Calculated properties

r2SCAN+rVV10 gives hexagonal NaBeP (space group P6_3/mmc, no. 194) a mass density of 2.06 g/cm^3, a decomposition energy (negative if stable) of -112 meV/atom and a cohesive energy (E_coh) of 3.44 eV per atom.

optB88-vdW gives monoclinic Hf3TiGe7TcF32 (space group Cm, no. 8) (remark: the magnetic order is undecided) a net spin moment of 0.11 μ_B/atom.

r²SCAN predicts that the orthorhombic Tl2Sr4O7(130) surface (space group Cmcm, no. 63) has a surface energy of 0.68 J m-2.

r²SCAN gives the monoclinic GeAs2O5(100) surface (space group P2_1, no. 4) a surface energy of 0.11 J m-2.

r²SCAN predicts that Re16C5N3 (space group P-6m2) has a formation energy of -0.08 eV per atom.

r²SCAN predicts that cubic lithium orthophosphate (space group P-43m, no. 215) has a mass density of 2.53 g/cm^3 and a cohesive energy (E_coh) of 4.97 eV per atom. Experimentally, Li3PO4 (lithiophosphate, Pmn21) has a density of 2.46 g/cm³ (measured specific gravity).

HSE gives orthorhombic CaAg2SiS4 (space group I222, no. 23) a calculated direct gap Eg^dir of 1.99 eV.

DD-r2SCANH with spin-orbit coupling gives Ra2ZnTeO6 (space group R-3m) an excess of the smallest direct bandgap over the fundamental bandgap at the DD-r2SCANH level of 0.03 eV.

r²SCAN gives cubic PrMnNi4 (space group F-43m, no. 216) (remark: 4f moments left out) a net spin moment of 0.96 μ_B/atom.

r²SCAN gives hexagonal KScMo12S26 (space group P-6, no. 174) an average volume per atom of 24.2 Å³ per atom.

r²SCAN gives cubic Ni5Al4Si4 (space group P-43m, no. 215) a net spin moment of 0.00 μ_B/atom.

r²SCAN gives the orthorhombic Ca2CdO3(010) surface (space group Fddd, no. 70) a surface energy of 0.77 J m-2.

HSE predicts that monoclinic PdHfF8 (space group C2/c, no. 15) has a calculated direct gap Eg^dir of 3.71 eV and a calculated band gap in the presence of spin-orbit coupling of 3.64 eV.

r²SCAN predicts that CaSm2Ga2O7 (space group Cc) has a mass density of 6.81 g/cm^3.

r2SCAN+U predicts that the (010) surface of Ge3Mo2O9 (space group P-1) has a surface energy of 1.07 J m-2.

G0W0@r2SCAN gives tetragonal Ba2(PO4)I (space group I4/mcm, no. 140) a calculated Eg (G0W0) of 5.67 eV.

band alignment (HSE06, as a correction to r2SCAN) predicts that the double perovskite strontium yttrium tantalate(001) surface (remark: from the mean of two faces 1.4 eV apart; about 1.6 eV more on a face of like energy) has a HSE06 hole injection barrier from GaN of -0.47 eV and a minimum carrier injection barrier from GaN at the lowest-energy surface in HSE06 of -0.47 eV.

r2SCAN+D4 gives trigonal LiB24N24 (space group P-31m, no. 162) a shear modulus of elasticity of 101 GPa and an elastic modulus (E) of 246 GPa.

r²SCAN predicts that orthorhombic Ca2BN2H (space group Pnma, no. 62) has a formation energy of -1.18 eV per atom.

r²SCAN predicts that trigonal Ti2NbN4 (space group P-3m1, no. 164) has a net spin moment of 0.00 μ_B/atom.

HSE predicts that Li2SrO2 (space group P-3m1) has a calculated direct gap Eg^dir of 5.93 eV.

r²SCAN gives orthorhombic VMn2C2 (space group Cmcm, no. 63) a mass density of 6.35 g/cm^3, a cohesive energy (E_coh) of 5.42 eV per atom and a total DOS at the Fermi energy of 0.403 per eV per atom.

G0W0 with spin-orbit coupling predicts that orthorhombic GeAs2O7 (space group Pnn2, no. 34) has a calculated Eg of 5.78 eV.

HSE gives tetragonal RbMg2AsI2 (space group P-4m2, no. 115) a calculated Eg of 2.48 eV.

HSE06+D3 gives AgHg2GaTe4 (space group I-42m) a calculated direct gap Eg^dir of 0.73 eV, a calculated band gap in the presence of spin-orbit coupling of 0.45 eV, a mass density of 7.22 g/cm^3 and a decomposition energy (negative if stable) of 4 meV/atom.

r²SCAN gives the (110) surface of Ba2CdIn (space group Fm-3m) a molecular NH3 adsorption energy (DFT, r2SCAN) of -0.60 eV.

r2SCAN+rVV10 gives Ga4BiAs3 (space group P-43m) a calculated Eg of 0.00 eV.

r2SCAN+rVV10 predicts that monoclinic Ni7PtGa16S32 (space group C2/m, no. 12) has an average volume per atom of 19.5 Å³ per atom.

r²SCAN predicts that rhombohedral NiPtO2 (space group R-3m, no. 166) has a shear modulus of elasticity of 84 GPa and an elastic modulus (E) of 223 GPa.

r2SCAN, against HSE06's band edges gives a hydrogen interstitial in beta-dibarium titanate a position of the defect's donor level below E_CBM of 1.93 eV, an acceptor level above the VBM of 3.80 eV, a min(ET − EV, EC − ET) for the deepest defect level of 1.93 eV and a formation energy of H_i⁺ at the VBM relative to H2 gas of -2.16 eV.

r²SCAN predicts that CaPd6Ag (space group P63/mmc) has a mass density of 10.11 g/cm^3, a decomposition energy (negative if stable) of 32 meV/atom, a cohesive energy (E_coh) of 3.97 eV per atom and a total DOS at the Fermi energy of 0.97 per eV per atom.

RPA, on RPBE's structures predicts that the (110) surface of NiCuZn2 (space group Fm-3m) (sites: 1) (remark: relaxed again to a volume 8% larger than its try's) has a RPA adsorption energy of H of -0.36 eV.